Computed values

| Compound | Space group | Method | Shear modulus [GPa] | Young's modulus [GPa] |
|---|---|---|---|---|
| Be6O3N2 | R3m | DFT (PBE) | 160 | 381 |